Simulation summary

clean h-La₂O₃(0001) surface, reacted Si2Cl6 (split into Cl4Si2 (on La and O) and 2 × Cl (on La)), coverage 0.83 per nm² by r2SCAN on r2SCAN+rVV10 geometries (remark: other products may be lower) => vacuum-level shift upon adsorption (vs. the adsorbate-free surface) 1.19 eV
adsorbed MoOCl₄ on unpassivated Ge(100) with a p(2×2) buckled-dimer reconstruction, coverage 0.78 per nm², intact by HSE06-D3//r2SCAN+rVV10 (remark: the same calculation in r2SCAN+rVV10 missed its lab check; at best metastable, as a reacted form is lower in r2SCAN+rVV10) => adsorption energy, defined as E(adsorbate/surface) − E(surface) − E(free adsorbate) -3.33 eV